First-principles data

Task: estimate the r²SCAN on r²SCAN+rVV10 geometries result for the reaction S-S + CH3OH → S-OCH3 + H-S of one molecule with one S-S bond in GeS2 in the amorphous state (at one 2.06 Å bond picked for a low product, with the attacked S bonded to 1 S and 1 Ge, and the leaving S to 1 S and 1 Ge at an angle of 95° to the bond) (remark: not checked against measurements; a learned potential made the glass).
Answer: ΔE(free molecule + empty glass → pre-reaction complex) -0.07 eV